DFT results

Formula	Space group	Method	Mean Bader basin volume (K) [Å³]	Mean Bader basin volume (Li) [Å³]	Mean Bader basin volume (Ag) [Å³]	Mean Bader basin volume (I) [Å³]
ordered K$_{0.5}$Li$_{0.5}$AgI$_{2}$	I222, No. 23	r²SCAN+rVV10	22.6	4.0	23.9	48.1